First-principles data

1. amorphous InGaZnO₄, O atom (neighbours Zn at 2.02 Å (which has 3 O), Zn at 2.03 Å (4 O), In at 2.16 Å (6 O), In at 2.17 Å (6 O); 2.52 Å from the defect) at an O vacancy (charge 0; the missing O was bonded to 1 Ga and 2 Zn; nearest metals Ga at 1.5 Å, Zn at 1.5 Å, Zn at 2.2 Å, Ga at 3.2 Å and Ga at 3.6 Å): r²SCAN with half a core hole (remark: such values missed their lab check; a learned potential made the glass) shift of the onset of the O K-edge absorption (relative to the same atom without the defect) 0.06 eV, shift of the centroid of the O K-edge absorption (relative to the same atom without the defect) -0.29 eV